{"formula": "InBP2", "sg": "P-4m2", "xc": "DFT-LDA", "volume [Å³/atom]": 17.2}
{"formula": "ordered Ge2.5Si0.5N4", "sg": "I-4", "case": "+2% biaxial strain in the (001) plane", "xc": "DFT (PBEsol)", "volume [Å³/atom]": 11.2}
{"formula": "In4Ga3BN8", "sg": "Pm", "xc": "DFT (PBE)", "volume [Å³/atom]": 13.0}
{"formula": "LiLaW2O8", "sg": "I-4", "case": "-3% biaxial strain in the (001) plane", "xc": "PET-OMAD-S (machine-learned potential)", "volume [Å³/atom]": 13.0}